Simulation summary

* MnOs4Ga in P-3m1: r2SCAN density 17.42 g cm⁻³, atomisation energy per atom 6.33 eV/atom, DOS at E_F 0.90 per eV per atom
* Ga2TeSe2 in #109: r2SCAN+rVV10 density 4.98 g cm⁻³, energy relative to competing phases -10 meV/atom, atomisation energy per atom 3.38 eV/atom
* AuSbF2 in C2: r2SCAN+rVV10 ΔE_f -1.64 eV/atom
* Ba5NiO2 in #11: r2SCAN density 3.76 g cm⁻³, energy relative to competing phases 31 meV/atom, atomisation energy per atom 3.93 eV/atom, DOS at E_F 0.33 per eV per atom